Calculated properties

| compound | space group | system | method | remark | result |
|---|---|---|---|---|---|
| gas-phase reaction Co(acac)2 → Co(acac)(CH3) + CH3C(O)CHCO | - | acac: acetylacetonate | r²SCAN-D4//PBE0-D3(BJ) | the same calculation in ωB97M-V missed its lab check on main-group barriers; the saddle lies below the separated products; a bond opens before this saddle, over an unknown barrier | activation enthalpy of an individual reaction step at 298 K 226.7 kJ mol⁻¹ |
| gaseous ZrMeF | - | name: fluoro(methyl)zirconium | PBE0-D3(BJ)//ωB97X-D3(BJ) | not checked against measurements | E(neutral) − E(anion) at the anion's equilibrium geometry 0.76 eV |
| amorphous indium gallium zinc oxide with an atomic ratio of In:Ga:Zn = 1:2:1 | - | O vacancy holding one H (charge 0; as H on metal; the missing O was bonded to 1 In, 1 Ga and 1 Zn; nearest metals Ga at 1.8 Å, In at 2.1 Å, Zn at 2.5 Å, Ga at 2.9 Å and Zn at 3.1 Å) | HSE06 on r²SCAN geometries | not checked against measurements; a learned potential made the glass; it may ionize in a larger cell; this form is never the stable one in HSE06 | In, Ga and H hyperfine-induced ESR width (SD of the full spectrum about its centre) 247.5 mT; overall ESR hyperfine broadening from In, Ga and H nuclei (standard deviation σ, single dominant nucleus excluded) 52.1 mT; normalized participation ratio of the spin density (~170-atom cell) 0.049 |
| elemental silicon | Fd-3m, no. 227 | Ga solute atom at an Si lattice site, coherent TB on (111),, net charge -1, measured from its energy on the bulk site | HSE06 on r²SCAN geometries (VASP) | not checked against measurements | E_site at d = 1.2 Å from the fault center (hexagonal layer) -0.026 eV; E_seg (cubic stacking, 2.0 Å from the fault midplane) -0.003 eV |
| amorphous indium-gallium oxide (1:1 In:Ga) | - | O atom (bonded to 2 In and 2 Ga at 1.85 to 2.34 Å), sample 2, generated by quenching, no defect introduced | HSE06 on r²SCAN geometries | such values missed their lab check; a learned potential made the glass | ¹⁷O quadrupolar coupling constant C_Q 4.19 MHz |
| amorphous indium gallium zinc oxide with an atomic ratio of In:Ga:Zn = 1:3:6 | - | O atom (bonded to 1 In, 1 Ga and 2 Zn; 2.93 Å from the defect) at an O vacancy holding one H (charge +1; as H on metal; the missing O was bonded to 1 In, 2 Ga and 1 Zn; nearest metals Ga at 1.8 Å, Zn at 1.9 Å, In at 2.6 Å, Ga at 2.9 Å and Ga at 3.3 Å) | HSE06 on r²SCAN geometries | such values missed their lab check; a learned potential made the glass; includes a lasting rearrangement of the glass | ¹⁷O quadrupolar coupling constant C_Q 2.29 MHz |
| CH substituting for Se in freestanding single-layer InSe | - | - | HSE | such sites, shapes and spins missed their lab check | total magnetic moment (spin only) in charge state +1 0.0 μ_B; total magnetic moment (spin only) in charge state 0 1 μ_B; total magnetic moment (spin only) in charge state -1 0.0 μ_B |
| bare amorphous InGaZnO4 | - | O atom (bonded to Ru) of intact adsorbed RuO4, coverage 0.86 per nm² | r²SCAN+rVV10 | one small patch, and a learned potential made the glass | O–Ru bond length 1.67 Å; vertical position with respect to the top non-H surface atom prior to adsorption 2.1 Å |
| nickel monoaluminide | Pm-3m, no. 221 | [1-10]-oriented step edge on the (110) face, unreconstructed single-layer step, vicinal (4 4 -1) surface, terrace width 11.4 Å, second most stable edge termination in PBEsol at mid-range chemical potentials, lowest-coordinated atom Ni (CN 7), deficit of 0.5 Al atoms per period relative to bulk and terraces | GGA-PBEsol | such dipoles came out smaller than the few measured ones | dipole moment per step-edge period μ_step (positive for a work function decrease) 0.111 D |
| gaseous 1,3-C4F6⁺ | - | doublet, cation of: hexafluoro-1,3-butadiene | ωB97X-D3(BJ) | - | least positive Hirshfeld partial charge among the fluorine atoms 0.02 e; most positive Hirshfeld charge on a single F atom 0.06 e; least positive Hirshfeld partial charge among the carbon atoms 0.08 e; most positive Hirshfeld charge on a single C atom 0.28 e; lowest Hirshfeld spin population (Nα − Nβ) on one F atom 0.02; maximum Hirshfeld spin population ρs(F) 0.07 |
| loss of a neutral Cr atom from gaseous CrI⁺ to give I⁺ | - | - | ωB97M-V//ωB97X-D3(BJ) | not checked against measurements; includes a large, rough spin-orbit shift | dissociation energy D_0 5.00 eV |
| bond scission of adsorbed CH3CH2CH2CH2 that gives CH3CH2CH2CH* and H* on rhodium (111) | - | - | harmonic transition-state theory on rev-vdW-DF2 | this method missed its lab check on barriers | log10(k1/s⁻¹), forward step, T = 200 °C 10.2; log10(k1/s⁻¹), forward step, T = 300 °C 10.7; log10(k1/s⁻¹), forward step, T = 400 °C 11.1; log10 of the reverse rate coefficient in s⁻¹ per surface site at 300 °C, for unit coverages of the reacting species 7.2 |
| perovskite (SrTiO3)_8 containing 5 substitutional Hf at Ti positions | - | single SQS, zero stress, space group P1, pseudocubic axes with a ≤ b ≤ c | GGA-PBEsol | the same calculation in r2SCAN+rVV10 missed its lab check; the cell is polar, so this may be a frozen ferroelectric's response; omits the quantum motion that keeps real SrTiO3 non-polar | ω_soft (E ∥ a) 151 cm-1; soft-mode frequency along the b axis 178 cm-1; soft-mode frequency ωs in the c direction 72 cm-1; Δε_soft/ε_ion along a 0.12; ratio of the soft-mode dielectric strength to the ionic permittivity along b 0.20; fraction of the c-axis ionic permittivity due to the soft mode 0.13 |
| baddeleyite (zirconium(IV) oxide) | - | Mo atom occupying a Zr lattice site, total spin moment of 1 μB in the +1 charge state and 2 μB in the 0 charge state | r²SCAN | such values missed their lab check | lattice relaxation energy in charge state +1, starting from the relaxed structure of charge state 0 0.88 eV; Huang–Rhys factor in charge state +1, starting from the geometry of charge state 0 16; 1D effective phonon energy ħΩ, charge +1, +1/0 CCD 46 meV; lattice relaxation energy in charge state 0, starting from the relaxed structure of charge state +1 0.93 eV; Huang–Rhys factor in charge state 0, starting from the geometry of charge state +1 18; 1D effective phonon energy ħΩ, charge 0, +1/0 CCD 46 meV |
| the reaction Ru(dmpd)2(g) + 14 (CH3)2NNH2(g) → Ru(s) + 14 CH3NCH2(g) + 14 HCN(g) + 25 H2(g) | - | dmpd: 2,4-dimethylpentadienyl | rev-vdW-DF2 | this method missed its lab check, putting depositions too far uphill | electronic contribution to the reaction energy 26.92 eV; free energy of reaction, ΔGr, at 200 °C and a partial pressure of 1 bar for each gas -6.57 eV; free energy of reaction, ΔGr, at 300 °C and a partial pressure of 1 bar for each gas -12.07 eV; free energy of reaction, ΔGr, at 400 °C and a partial pressure of 1 bar for each gas -17.63 eV |
| decomposition of adsorbed Al(CH3CH(CH2)CH3)F2 to adsorbed AlF2 and CH3CH(CH2)CH3 on aluminum-terminated RuAl(100) | - | - | r²SCAN+rVV10//rev-vdW-DF2 | this method puts whole depositions too far uphill | ΔrE for separately adsorbed species 1.20 eV |
| amorphous indium gallium zinc oxide with an atomic ratio of In:Ga:Zn = 4:2:3 | - | O atom (bonded to 2 In, 1 Ga and 1 Zn at 1.88 to 2.24 Å), sample 6, generated by quenching, no defect introduced | LAK on r²SCAN geometries | such values missed their lab check; a learned potential made the glass | ¹⁷O quadrupolar coupling constant C_Q 2.44 MHz |
| amorphous indium gallium zinc oxide with an atomic ratio of In:Ga:Zn = 1:4:1 | - | In atom (bonded to 6 O at 2.10 to 2.31 Å), sample 2, generated by quenching, no defect introduced | HSE06 on r²SCAN geometries | such values missed their lab check, which had only other elements; a learned potential made the glass; the sign means little, as η is near 1 | ¹¹⁵In NMR quadrupolar coupling parameter C_Q 199 MHz |
| Te_Se defect in a free-standing 1T-HfSe2 monolayer | - | - | r²SCAN+rVV10 | not checked against measurements | E_f (q = 0) vs. solid Te and solid Se 0.91 eV |
| tetragonal polymorph of ZrO2 (P42/nmc) with germanium replacing 6.25% of the host cations | - | in-plane lattice fixed to the polar phase's (111) plane at -2% biaxial strain, most stable orientation of this phase, one Zr30Ge2O64 special quasirandom structure | r²SCAN+rVV10 | - | average dynamical charge of Ge, Born (transverse) 3.96 e; average dynamical charge of Zr, Born (transverse) 5.39 e; average dynamical charge of O, Born (transverse) -2.65 e |
| amorphous HfO2 film on amorphous SiO2 | - | Si atom (bonded to 4 O at 1.61 to 1.64 Å; 5.6 Å from the defect's centre; 5.3 Å into the amorphous SiO2 from the interface) at interstitial H (charge -1; 3.0 Å into the amorphous SiO2 from the interface) in a stack | r²SCAN ΔSCF on HSE06 geometries | atoms' shifts narrowly missed their lab check; one small model of the interface; includes a wider rearrangement of the stack; the frozen core made Si's shifts 12% too large in test molecules | Si 2p BE shift (reference: mean peak position inside the amorphous SiO2, defect absent) 0.02 eV |
| amorphous HfO2 surface with 6.7 OH nm⁻² | - | etch step HF(g) → F (on 1 Hf) + H (on 1 O) (HF splitting its H-F bond, starting over Hf and O), in-plane supercell area: 1.19 nm2 | r²SCAN+rVV10 | not checked against measurements; one patch of a glass that a learned potential made | activation barrier relative to the adsorbed state 0.17 eV; transition-state energy relative to the separated reactants -0.71 eV; Ea,rev 0.40 eV |
| theta-aluminum(III) oxide | - | migration of the Ge_Al–V_Al pair, path: the lowest for long-range travel along one line, charge -2 | GGA-PBEsol | not checked against measurements | migration barrier Em 2.86 eV; migration volume (positive if pressure raises the barrier) -2.8 Å3; rate of change of the diffusion barrier with equibiaxial tensile strain in the (001) plane 4 meV/%; change in migration barrier per unit tensile strain, uniaxial stress along [100] 86 meV/% |
| rock-salt ZrN(001) / bcc W(110) junction | - | bottom-up sequence, lattice matching 4:6 (surface cells), largest strain 1.8%, in-plane rotation of close-packed rows 11° per successive crystal | r²SCAN + Landauer transport | this method missed its lab check on sharp joins of pure metals; an idealized interface | resistance–area product (RA) 3.17 fΩ m²; ⟨R⟩ for electrons incident from the bottom ZrN 77.8 %; mean reflection coefficient for electrons arriving from the top W layer 71.1 %; Landauer–Büttiker conductance per unit area 0.2346 ×10¹⁵ S/m² |